Simulation summary

- Al4CuRhSr2 in Amm2: DFT (r2SCAN) imaginary part of the dielectric constant due to interband transitions at 3 eV 11, imaginary part of the dielectric constant due to interband transitions at 5 eV 5.0